[r2SCAN molecular dynamics] pristine ruthenium (0001) surface, one impact of a neutral 5 eV Cl atom, 0 K slab, normal-incidence trajectory whose line lies 0.77 Å from one Ru at the top and 1.30 Å from another Ru 2.0 Å under the top (remark: the total energy wasn't well conserved; one trajectory, not a mean): maximum recoil energy of any Ru target atom = 3.16 eV